DFT results

Q: What does DFT-r2SCAN give for the 13 O atoms (those within 4 Å of the defect) at an O vacancy (charge 0; the missing O was bonded to 2 Ga and 1 Zn; nearest metals Ga at 1.6 Å, Zn at 1.6 Å, Ga at 1.7 Å, Zn at 3.1 Å and In at 3.3 Å) in amorphous InGaZnO4 (remark: not checked against measurements; a learned potential made the glass)?
A: The average initial-state O 1s core-level binding energy shift relative to the same atoms in the defect-free structure is 0.07 eV.